First-principles data

We ran r²SCAN on the (100) surface of Hf2Ga2Al [Fdd2] (11.6 Å film) and found that its calculated band gap is 0.0 eV.
When MgLaCu2 [P63/mmc] is calculated with HSE03, the N(E) within ~0.2 eV of E$_{F}$ is 0.655 states/eV per atom.
We ran HSE on MoRu3 [P63/mmc] and found that its incompressibility is 343 GPa.
When the point defect Si$_\text{i}^{0}$ in Sc$_{2}$SiS [Cmcm] (32-site supercell, all Δμ = 0 relative to the elemental phases) is calculated with r²SCAN, the E$_{form}$ is 4.4 eV.
When a (110) film of Ca2Pd3 (about 9 Å thick, with La for the outermost Ca) is calculated with GGA-PBEsol, the workfunction is 3.4 eV.
We ran GGA-PBEsol on the (100) surface of BaGaAl [P4/nmm] (8.9 Å film) and found that its workfunction is 2.8 eV.
We ran MS-B86bl on the point defect V$_\text{F}^{0}$ in TeP$_{2}$O$_{6}$F$_{2}$ [P-3] (33-site supercell, all Δμ = 0 relative to the elemental phases) (remark: doubtful: it includes the strain energy of another functional's geometry) and found that its E$_{form}$ is 4.6 eV.
When the point defect Pb$_\text{Mn}$ in Cu3Au-type Pt$_{3}$Mn (sublattice concentration 1/8) is calculated with PBEsol+DMFT, the maximum long-time d-shell magnetic moment in the paramagnetic phase is 3.935 μB and the largest unscreened (instantaneous) d-shell local moment is 4.042 μB.
We ran sX-LDA on ZnMg$_{4}$S$_{3}$Se$_{2}$ [Cm] and found that its calculated band gap is 3.1 eV.
When the point defect As$_\text{Cu}$ in L12 Cu$_{3}$Pd (sublattice concentration 1/24) is calculated with r²SCAN, the N(E) within ~0.4 eV of E$_{F}$ is 0.293 states/eV per atom.
We ran PET-MAD-S 1.6 (machine-learned potential) on the (110) surface of Sc4AuSe3 [P2/c] (9.8 Å film) and found that its surface energy per unit area is 1.1 J/m².
We ran HSE06+D3(BJ) on the point defect Cl$_\text{S}$ in Zr$_{2}$PS$_{2}$ [R-3m] (sublattice concentration 1/14) and found that its ΔE$_{sub}$ is -0.2 eV.
We ran MGGAC on a slab model of the (101) surface of YMg$_{5}$ (thickness ≈ 13 Å, indexed as {301} in the underlying tetragonal cell, Ca substituted for the outermost Mg) and found that its workfunction is 3.0 eV.
When the point defect Cu$_\text{S}^{0}$ in Cu$_{2}$Cs$_{2}$SSe [Amm2] (36-site supercell, all Δμ = 0 relative to the elemental phases) is calculated with r²SCAN, the E$_{form}$ is 5.0 eV.
We ran HSE06+D3(BJ) on UNI [P4/nmm] (remark: doubtful) and found that its calculated band gap is 1.1 eV.
When Mo$_{8}$Nb [I4/mmm] is calculated with HSE (remark: doubtful: it includes the strain energy of another functional's geometry), the formation energy is 0.0 eV/atom.
We ran r²SCAN on Ni$_{5}$V [Cmmm] and found that its N(E) within ~0.4 eV of E$_{F}$ is 1.082 states/eV per atom.
When the point defect Sb$_\text{Zr}$ (6-fold site) in hexagonal ZrO (x_Sb = 11.1%) is calculated with GGA-PBEsol, the N(E) within ~0.4 eV of E$_{F}$ is 0.182 states/eV per atom.
When BaNiAuP [P4/nmm] is calculated with MVS, the calculated band gap is 0.0 eV.
When the (010) surface of InGa3P2As2 [Cm] (6.0 Å film) is calculated with BLYP+D3, the electron affinity χ is 4.3 eV.
When Ti$_{2}$FeLiO$_{6}$ [R3] is calculated with MACE-MPA-0 (machine-learned potential) (remark: not the ground state), the Voigt–Reuss–Hill shear modulus is 61.49 GPa, the E$_{VRH}$ is 160.2 GPa, the elastic stiffness coefficient c$_{11}$ is 246.9 GPa, the elastic stiffness coefficient c$_{12}$ is 106.2 GPa, the elastic stiffness coefficient c$_{13}$ is 69.06 GPa and the elastic stiffness coefficient c$_{33}$ is 236.1 GPa.
When GaAlZn$_{2}$Ag$_{2}$Se$_{6}$ [P1] is calculated with r²SCAN+SOC (remark: doubtful: it includes the strain energy of another functional's geometry), the ΔH$_{mix}$ relative to AgZnGaSe$_{3}$ (Cm) and AgZnAlSe$_{3}$ (Cm) is 0.337 meV atom⁻¹.
We ran r²SCAN on Se substituting for O in La2BiO2 [I4/mmm] (1 in 10) and found that its N(E) within ~0.4 eV of E$_{F}$ is 0.184 states/eV per atom.
We ran GGA-PBEsol on the (100) stannite SnFeCu$_{2}$S$_{4}$ surface (10.8 Å thick film) (remark: not the ground state) and found that its average nearest-neighbour interatomic distance is 2.234 angstrom, its vertical distance between the film's topmost and bottommost nuclei is 10.43 angstrom and its minimum interatomic distance is 2.123 angstrom.
We ran GGA-PBEsol on O substituting for N in Fe7GaN2 [Fm-3m] (1 in 8) and found that its ΔE$_{sub}$ is -0.1 eV.
We ran HSE on the point defect V$_\text{S}^{0}$ (site 1 of 8) in a sheet of Nb$_{2}$SnPtS$_{8}$ (calculated in a cell of 36 atoms) and found that its N(E) within ~0.4 eV of E$_{F}$ is 0.166 states/eV per atom.
We ran GGA-PBEsol on the point defect Mn$_\text{Co}$ in VCo [Pm-3m] (sublattice concentration 1/16) and found that its ΔE$_{sub}$ is -0.5 eV.
When the point defect Cu$_\text{Fe}$ in FeW$_{2}$Ta$_{3}$ [P4/mmm] (sublattice concentration 1/4) is calculated with N12 (remark: doubtful: it includes the strain energy of another functional's geometry), the ΔE$_{sub}$ is 1.1 eV.
We ran r²SCAN on the (010) AuCsSe$_{3}$ surface [C2/c] (13.1 Å thick film) and found that its calculated band gap is 1.6 eV.
When the point defect V$_\text{Ga}^{0}$ in GaPtBa$_{2}$ [R3m] (calculated in a cell of 28 atoms) is calculated with r²SCAN, the mean outward NN displacement Δr around the defect is 0.312 angstrom and the maximum atomic displacement in the host lattice is 0.313 angstrom.
When the point defect Pd$_\text{Mo}$ in ε-MoO$_{3}$ (sublattice concentration 1/8) is calculated with MVS, the total spin moment per cell is 2 μB and the maximum local spin moment is 0.804 μB.
We ran r²SCAN-L on Cu$_{2}$GeTe$_{3}$ [Cm] (remark: doubtful: the average over energy may be far from the value at the Fermi level itself, and can even change the other way) and found that its N(E) within ~0.4 eV of E$_{F}$ is 0.228 states/eV per atom.